First-principles data

Formula; Symmetry; System; Method; Calculated smallest valence-to-conduction band gap at the same k-point [eV]
MoWSTe3; P3m1; +2.4% shear deformation between [11-20] and [0001]; LDA; 0.651